Task: estimate the r2SCAN meta-GGA result for Ca2GePd3 (R-3m).
Answer: total e–ph coupling constant 0.20, relative contribution of the three lowest phonon branches to λ 25 %, superconducting transition temperature 0.00 K, superconducting critical temperature Tc (anisotropic calculation) 0.00 K, renormalized Sommerfeld coefficient γ0(1 + λep) 4.6 mJ/(K² mol of formula units) and density of states at the Fermi level for both spins 0.27 per eV per atom

Task: estimate the r2SCAN+rVV10 and HSE06 result for AgO3Se (C2/m).
Answer: ωLO,max 821 1/cm

Task: estimate the r2SCAN meta-GGA result for NbNiB (Cmcm).
Answer: electrical resistivity along the a axis at room temperature 20 uOhm cm, b-axis resistivity at room temperature 66 uOhm cm and c-axis resistivity at room temperature 24 uOhm cm

Q: What does r2SCAN meta-GGA give for IrO6Sc2 (P4_2/mnm)?
A: The mean αL (1000 K) is 6.2 ×10⁻⁶ K⁻¹ and the mean αL (1300 K) is 6.3 ×10⁻⁶ K⁻¹.

Q: What does r2SCAN+rVV10 give for S6TiZr (Pm) (at 300 K)?
A: The median mean free path Λ of thermal energy carriers is 31 nm, the median heat-carrier speed is 2.9 km s⁻¹ and the thermal-conductivity-weighted median phonon lifetime is 10 ps.

Q: What does r2SCAN+U give for Mg2O6VW (P1) (remark: without LO-TO splitting)?
A: The highest-frequency Γ mode without LO–TO splitting is 764 1/cm.

Q: What does r2SCAN meta-GGA give for CoGe (cobalt monogermanide) (Pnma)?
A: The percent a-axis strain at 1% volumetric strain is 0.22, the Δb/b (%) per 1% ΔV/V is 0.49 and the axial strain εc (%) at a volume strain of 1% is 0.29.

Task: estimate the r2SCAN meta-GGA result for CuO (P42/mmc).
Answer: specific heat c at room temperature 0.500 J/g·K